Calculated properties

According to RPBE, the Σ3 (111)[1-10] symmetric tilt grain boundary in CsCl-type NiAl (remark: not checked against measurements) has a grain boundary energy per unit area of 0.688 J/m2. At the DFT-HSE06 level, the (4̄01) twin grain boundary of β-Ga₂O₃ (remark: not checked against measurements) shows a grain boundary energy per unit area of 0.974 J/m2. At the DFT-PBEsol level, the asymmetric 52.2° grain boundary (5 -11 3)/(-5 -9 7) (Σ31) in CsCl-type IrAl (remark: not checked against measurements; may depend on the cell's size) shows a grain boundary energy per unit area of 1.49 J/m2. According to DFT-PBEsol, the (223) symmetrical tilt grain boundary with a Σ17 misorientation about [11̄0] in face-centred cubic iridium (remark: the same calculation in r2SCAN missed its lab check) has a grain boundary energy per unit area of 1.504 J/m2. According to DFT-PBEsol, (101̄4)[12̄10] STGB in hcp Os (remark: the same calculation in r2SCAN missed its lab check) has a grain boundary energy per unit area of 2.314 J/m2. According to DFT-r2SCAN, the Σ83 (735)[11-2] symmetric tilt grain boundary in CsCl-type RhAl (remark: not checked against measurements) has a grain boundary energy per unit area of 1.594 J/m2 and a V_exc per unit area of 0.41 Å. According to RPBE, the asymmetric 25.9° tilt grain boundary about [111], (-9 16 -7)/(-1 1 0) in fcc Rh (remark: not checked against measurements) has a grain boundary energy per unit area of 1.48 J/m2. According to DFT-r2SCAN, the Σ3(110)/(114)[11̄0] asymmetric tilt GB in diamond cubic Si (remark: not checked against measurements; may depend on the cell's size) has a grain boundary energy per unit area of 0.455 J/m2 and a grain boundary expansion (excess volume per unit area) of 0.05 Å. According to DFT-r2SCAN, the hcp Ru (325̄2) twin boundary (remark: this method missed its lab check) has a grain boundary energy per unit area of 2.035 J/m2 and a V_exc per unit area of 0.29 Å. According to DFT-PBEsol, the Σ17 (410)[001] symmetric tilt grain boundary in rock-salt TaC (remark: not checked against measurements) has a grain boundary energy per unit area of 2.610 J/m2. According to RPBE, the Σ41 (443)[1-10] symmetric tilt grain boundary in fcc Cu (remark: the same calculation in r2SCAN missed its lab check; a lower structure may exist; may depend on the cell's size) has a grain boundary energy per unit area of 0.510 J/m2. According to RPBE, the Σ57 (227)[1-10] symmetric tilt grain boundary in CsCl-type RuAl (remark: not checked against measurements) has a grain boundary energy per unit area of 1.633 J/m2. At the DFT-r2SCAN level, the Σ5 (430)/(100)[001] asymmetric tilt grain boundary in fcc Al (remark: this method missed its lab check) shows a grain boundary energy per unit area of 0.678 J/m2 and a V_exc per unit area of 0.44 Å. At the RPBE level, (112̄3)[11̄00] STGB in hcp Zr (remark: the same calculation in r2SCAN missed its lab check; a lower structure may exist; may depend on the cell's size; the boundary is a wide layer) shows a grain boundary energy per unit area of 0.671 J/m2. According to DFT-r2SCAN, the asymmetric 43.2° grain boundary (5 -8 4)/(-10 -2 1) (Σ35) in L12 Al3Li (remark: not checked against measurements) has a grain boundary energy per unit area of 0.62 J/m2. At the DFT-r2SCAN level, the Σ99 (771)[1-10] symmetric tilt grain boundary in diamond-cubic Ge (remark: not checked against measurements; a lower structure may exist; may depend on the cell's size) shows a grain boundary energy per unit area of 0.423 J/m2 and a grain boundary expansion (excess volume per unit area) of 0.03 Å. According to DFT-PBEsol, the Σ37 (750)[001] symmetric tilt grain boundary in bcc W (remark: the same calculation in r2SCAN missed its lab check) has a grain boundary energy per unit area of 2.217 J/m2. At the DFT-r2SCAN level, the Σ13 (510)[001] symmetric tilt grain boundary in fluorite NiSi2 (remark: not checked against measurements; a lower structure may exist) shows a grain boundary energy per unit area of 1.036 J/m2 and a V_exc per unit area of 0.30 Å. According to DFT-PBEsol, the (10-14)[1-210] symmetric tilt grain boundary in hcp Hf (remark: the same calculation in r2SCAN missed its lab check; may depend on the cell's size) has a grain boundary energy per unit area of 0.808 J/m2. At the DFT-PBEsol level, the Σ7 (321)[-111] symmetric tilt grain boundary in rock-salt TiN (remark: not checked against measurements) shows a grain boundary energy per unit area of 2.554 J/m2. At the RPBE level, the Σ97 (5 5 12)[1-10] symmetric tilt grain boundary in bcc Ta (remark: the same calculation in r2SCAN missed its lab check; may depend on the cell's size) shows a grain boundary energy per unit area of 0.859 J/m2. According to RPBE, the Σ59 (7-13)[11-2] symmetric tilt grain boundary in rock-salt HfN (remark: not checked against measurements) has a grain boundary energy per unit area of 1.720 J/m2. At the DFT-r2SCAN level, monoclinic HfO₂ with a (1̄11) twin boundary (remark: not checked against measurements) shows a grain boundary energy per unit area of 0.937 J/m2 and a grain boundary expansion (excess volume per unit area) of -0.03 Å. At the DFT-r2SCAN level, the Σ5 (310)[001] symmetric tilt grain boundary in β-Sn (remark: this method missed its lab check; r2SCAN puts another bulk phase lower; a lower structure may exist; may depend on the cell's size; the boundary is a wide layer) shows a grain boundary energy per unit area of 0.269 J/m2 and a grain boundary expansion (excess volume per unit area) of 0.30 Å.